r2SCAN+rVV10//rev-vdW-DF2 gives Ru(0001) with adsorbed CH2CHC(O)CHC (remark: the same calculation in rev-vdW-DF2 missed its lab check) a formation energy (against CH4(g), H2O(g) and H2(g)) of 4.45 eV.